DFT results

TiWAlC in P63mc
functional: DFT-PBEsol
density of states within about 0.2 eV of the Fermi level: 0.417 states/eV per atom
shear modulus (Hill average): 134.3 GPa
Young's modulus (Hill average): 325.2 GPa
elastic constant C11: 357.5 GPa
elastic constant C12: 90.27 GPa
elastic constant C13: 115.1 GPa